formula	system	method	Mo–O interatomic distance [Å]	Mo–C interatomic distance [Å]	carbon–molybdenum–oxygen angle [deg]
gaseous Mo(O)Me	name: methyloxomolybdenum	ωB97X-D3(BJ)	1.664	2.124	125